{"formula": "third transition state for Si–O bond cleavage in Si(OH)₂F-OSi(OH)₃ (SiO₂ cluster model) by HF in water", "case": "2 further explicit waters, etchant at 1 mol/L, associative path; at this point: Si-O breaks", "xc": "B3LYP-D4/C-PCM", "interatomic distance r(Si-O) for the bond to the departing group [Å]": 2.150, "magnitude of the imaginary frequency ν‡ [cm^-1]": 83}
{"formula": "CH adsorbed on Al-terminated θ-CuAl2(001) precovered with 5.5 N per nm²", "case": "1.46 nm² cell", "xc": "RPBE//rev-vdW-DF2", "remark": "the same calculation in rev-vdW-DF2 missed its lab check on clean surfaces; the surface itself rearranges", "formation energy ΔE_f with respect to gaseous CH₄ and H₂ [eV]": 1.23, "adsorption energy penalty vs. the clean surface (positive = weaker binding) [eV]": 0.25}
{"formula": "amorphous 2:1:1 indium-gallium-zinc oxide", "case": "In atom (with a share of the trapped electrons; neighbours O at 2.13, 2.15 and 2.16 Å; nearest metal Ga at 2.64 Å; 1.73 Å from the defect) at an O vacancy with one H 2.3 Å away (charge -1; as H on metal; the missing O was bonded to 1 In and 2 Ga; the metals nearest to the vacant site are Ga at 1.7 Å, In at 1.7 Å, Ga at 2.2 Å, Zn at 3.2 Å and In at 3.2 Å)", "xc": "HSE06 on r2SCAN geometries", "remark": "such values missed their lab check, which had only other elements; a learned potential made the glass; it may ionize in a larger cell; metals trap two of the electrons, and in HSE06 such forms are almost never as stable as charge +1", "¹¹⁵In NQCC (C_Q) [MHz]": 304, "asymmetry η_Q of the quadrupole coupling tensor": 0.81}
{"formula": "gas-phase adduct of Mo(OH)₃Cl with H₂O preceding protonolysis to Mo(OH)₄ and HCl", "case": "triplet", "xc": "PW6B95-D3(BJ)//ωB97X-D3(BJ)", "remark": "not checked against measurements", "ΔH(298 K) relative to separated reactants [kJ mol⁻¹]": -50.8}